{"compound": "Au2Cu2Se7", "space_group": "P-1", "method": "r2SCAN+rVV10", "average Cu Bader charge [e]": 0.44, "average Au Bader charge [e]": 0.15, "average Se Bader charge [e]": -0.17}
{"compound": "CeRb3F6", "space_group": "P21/c", "method": "r2SCAN+U", "average Rb Bader charge [e]": 0.91, "average Ce Bader charge [e]": 2.29, "average F Bader charge [e]": -0.83}
{"compound": "La8As4Se3", "space_group": "C2/m", "method": "r2SCAN+rVV10", "average La Bader charge [e]": 1.48, "average As Bader charge [e]": -1.79, "average Se Bader charge [e]": -1.48}
{"compound": "Al14Mg13", "space_group": "Im-3m", "method": "r2SCAN", "average Mg Bader charge [e]": 1.41, "average Al Bader charge [e]": -0.93}
{"compound": "Cd2Cs2O3", "space_group": "P21/c", "method": "r2SCAN", "average Cs Bader charge [e]": 0.79, "average Cd Bader charge [e]": 1.14, "average O Bader charge [e]": -1.28}
{"compound": "Al5Zn12La2", "space_group": "R-3m", "method": "r2SCAN", "average La Bader charge [e]": 1.37, "average Zn Bader charge [e]": -0.44, "average Al Bader charge [e]": 0.50}
{"compound": "Al2ZnPd4Ca", "space_group": "R-3m", "method": "r2SCAN", "average Ca Bader charge [e]": 1.42, "average Pd Bader charge [e]": -1.29, "average Zn Bader charge [e]": 0.48, "average Al Bader charge [e]": 1.64}
{"compound": "CoY7I12", "space_group": "R-3", "method": "r2SCAN+rVV10", "average Y Bader charge [e]": 1.69, "average Co Bader charge [e]": -3.14, "average I Bader charge [e]": -0.72}
{"compound": "Al3RuLa10", "space_group": "P63/mmc", "method": "r2SCAN", "average La Bader charge [e]": 0.63, "average Ru Bader charge [e]": -1.97, "average Al Bader charge [e]": -1.39}
{"compound": "AlYBa2Se5", "space_group": "P-1", "method": "r2SCAN+rVV10", "average Ba Bader charge [e]": 1.47, "average Y Bader charge [e]": 1.96, "average Al Bader charge [e]": 2.22, "average Se Bader charge [e]": -1.43}
{"compound": "TlCsSO4", "space_group": "Cmcm", "method": "r2SCAN", "average Cs Bader charge [e]": 0.89, "average Tl Bader charge [e]": 0.86, "average S Bader charge [e]": 4.02, "average O Bader charge [e]": -1.44}
{"compound": "Ga2AgY5", "space_group": "I4/mcm", "method": "r2SCAN", "average Y Bader charge [e]": 1.35, "average Ag Bader charge [e]": -2.60, "average Ga Bader charge [e]": -2.08}
{"compound": "CrAg3Cl2F6", "space_group": "C2/m", "method": "r2SCAN+U", "average Ag Bader charge [e]": 0.90, "average Cr Bader charge [e]": 2.21, "average Cl Bader charge [e]": -0.41, "average F Bader charge [e]": -0.68}
{"compound": "AuNb5Ta6", "space_group": "Immm", "method": "r2SCAN", "average Ta Bader charge [e]": 0.05, "average Nb Bader charge [e]": 0.26, "average Au Bader charge [e]": -1.60}
{"compound": "PtY2BaO5", "space_group": "P4/mbm", "method": "r2SCAN", "average Ba Bader charge [e]": 1.54, "average Y Bader charge [e]": 2.20, "average Pt Bader charge [e]": 0.70, "average O Bader charge [e]": -1.33}
{"compound": "TlRb2CsCl4", "space_group": "P2/m", "method": "r2SCAN+rVV10", "average Cs Bader charge [e]": 0.84, "average Rb Bader charge [e]": 0.85, "average Tl Bader charge [e]": 0.73, "average Cl Bader charge [e]": -0.82}